Simulation summary

r²SCAN+rVV10 run on a single Pt adatom on Ir(111) under 3% of biaxial compression finished: distance to the nearest Ir atom (at its lowest site) = 2.56 Å, height above the clean surface's outermost atom (at its lowest site) = 2.08 Å, Bader charge (at its lowest site) = -0.13 e, magnitude of its Hirshfeld spin moment (at its lowest site) = 0.00 μB, energy in the hcp hollow less that in the fcc hollow = 0.090 eV